First-principles data

| Crystal | Symmetry | Case | Functional | Remark | Result |
|---|---|---|---|---|---|
| the aqueous equilibrium [Al(C5H7O2)(H2O)4]²⁺ ⇌ [Al(C5H7O2)(OH)(H2O)3]⁺ + H⁺ | - | ligand, in any protonation state: acetylacetonate | PBE0-D3(BJ)/SMD//B3LYP-D4 with 12 explicit outer waters | the same calculation in ωB97M-V/SMD missed its lab check; the method's mean absolute error on like measurements is 2.2 log units | negative base-10 logarithm of the acid dissociation constant at 25 °C 6.8 |
| O vacancy near the interface of HfO₂/SiO₂ on Si(110) | - | 4.8 Å into the amorphous HfO2 from interface 2, the first interface of SiO2 with HfO2, at a site bonded to 3 Hf, Fermi level at the VBM of Si, against O2 molecules | HISS | one site in one model; not checked against measurements | formation energy of the defect with charge q = +1 5.41 eV; formation energy of the defect with charge q = 0 6.87 eV |
| amorphous SiO2 with 4.1 OH per nm² | - | reaction O-[C6H15Si]* + MoCl5 → O-MoCl4* + [C6H15Si]Cl at a full inhibitor layer of butyl(dimethylamino)dimethylsilane (bound by SiMe2(nBu)(NMe2) + H* → SiC6H15* + C2H7N; 2.1 per nm²), 1.45 nm² cell | HSE06-D3(BJ)//r2SCAN+rVV10 | not checked against measurements; an unconfirmed saddle; one patch of a glass that a learned potential made; the slab has a lower form | ETS relative to the separated reactants 1.69 eV; transition-state energy relative to the adsorbed state 2.52 eV |
| gaseous NbEtCl4 | - | name: tetrachloro(ethyl)niobium | r2SCAN-D4//ωB97X-D3(BJ) | not checked against measurements | first vertical ionization energy 9.66 eV; ionization energy (adiabatic) 8.43 eV; vertical first electron affinity 2.08 eV; adiabatic electron affinity (AEA) 2.51 eV; negative-ion vertical detachment energy 2.67 eV |
| w-Al₀.₇₅Sc₀.₂₅N:Y with Y at 8.33% of cation sites | - | biaxially strained (-3%) (0001) film, single Al₃₂Sc₁₂Y₄N₄₈ SQS, coherent polarization reversal through the layered hexagonal phase | DFT (r2SCAN) | the same calculation in r2SCAN+rVV10 missed its lab check; real films switch at far lower fields | ideal coercive field from the steepest point of the switching energy profile, forward 39.9 MV/cm; intrinsic coercive field from the maximum slope of the switching path, backward 39.0 MV/cm |
| Cu | Fm3̄m | substitutional La dopant (La_Cu) | r2SCAN + defect scattering theory | - | dρ_0/dc (c → 0) 12.5 μΩ cm per at.% |
| gas-phase dissociative electron attachment e⁻ + C6H5F → C6H4F (SMILES Fc1[c]cccc1) + H⁻ | - | parent molecule: fluorobenzene | CCSD(T)//ωB97X-D3(BJ) | not checked against measurements | minimum energy thermochemically required for the reaction at 0 K 4.19 eV |
| F atom transfer from adsorbed CF₂CCHCCF to the Al-terminated θ-CuAl₂(001) surface, leaving CCCHCCF₂* | - | - | optB88-vdW//rev-vdW-DF2 | not checked against measurements | energy change of the surface reaction, each species adsorbed on its own -2.02 eV |
| a-InGaZnO (In:Ga:Zn = 10:1:1) | - | In atom (bonded to 5 O at 2.00 to 2.17 Å), defect-free, melt-quenched sample 1 | LAK on r2SCAN geometries | such values missed their lab check, which had only other elements; a learned potential made the glass; the sign means little, as η is near 1 | ¹¹⁵In nuclear quadrupole coupling constant (C_Q) -196 MHz |
| the aqueous equilibrium [MoO2(OH)2(H2O)] + C2H5NO2 ⇌ [MoO2(C2H4NO2)(OH)(H2O)] + H2O | - | ligand, in any protonation state: acetohydroxamate | ωB97M-V/C-PCM//B3LYP-D4 with no outer waters | not checked against measurements, and ωB97M-V/SMD's mean absolute error on binding constants is 8.1 log units | log10 equilibrium constant (25 °C) 7.4 |
| anatase-phase TiO₂ in which 1 In and 1 V replace Ti atoms in a cell of 8 formula units | - | lowest arrangement found, stress-free, space group Cmm2, the ideal anatase cell's axes a ≤ b, single domain at 0 K and fixed strain | DFT-PBEsol | the same calculation in r2SCAN+rVV10 missed its lab check; the cell is polar, so this may be a frozen ferroelectric's response | effective k value along a over ±1 MV/cm 83.1; change in a-axis polarization from 0 to 1 MV/cm 7.27 μC cm⁻²; a-axis stored energy density U at 1 MV/cm 3.06 J/cm³ |
| formation of [MnF(H₂O)₅]²⁺ from [Mn(H₂O)₆]³⁺ and F⁻ in aqueous solution with release of H₂O | - | - | r2SCAN-D4/SMD//B3LYP-D4 with 12 explicit outer waters | the same calculation in ωB97M-V/SMD missed its lab check; the method's mean absolute error on like measurements is 1.9 log units | log10 of the stability constant at 25 °C 4.9 |
| reaction TiCpCl3* → TiCpCl2* + Cl* on Si-terminated C54-TiSi2(111) | - | - | harmonic transition-state theory on RPBE//rev-vdW-DF2 | the reactant is unbound in this method, so this means little | log10 of the forward rate coefficient in s⁻¹ at 200 °C 0.5; log10 of the forward rate coefficient in s⁻¹ at 300 °C 2.5; log10 of the forward rate coefficient in s⁻¹ at 400 °C 3.9 |
| a-InGaZnO (In:Ga:Zn = 2:1:3) | - | Zn atom (bonded to 4 O at 1.92 to 2.04 Å), defect-free, melt-quenched sample 1 | DFT (r2SCAN) | such values missed their lab check; a learned potential made the glass | electric quadrupole interaction constant C_Q(⁶⁷Zn) 30.0 MHz; EFG asymmetry parameter η 0.24 |
| Hf₀.₅Zr₀.₅O₂:Sc (Pca2₁, 6.25% cation-site substitution, 1.56% of O sites vacant for charge balance) | - | (111) film, +3% biaxial strain, one Hf₁₅Zr₁₅Sc₂O₆₃ SQS | HSE06 on r2SCAN+rVV10 geometries | not checked against measurements | calculated E_gap (counting any defect levels) 5.10 eV |
| gas-phase DEA reaction NbO₂ + e⁻ → NbO + O⁻ | - | - | PBE0-D3(BJ)//ωB97X-D3(BJ) | not checked against measurements | minimum energy thermochemically required for the reaction at 0 K 4.90 eV |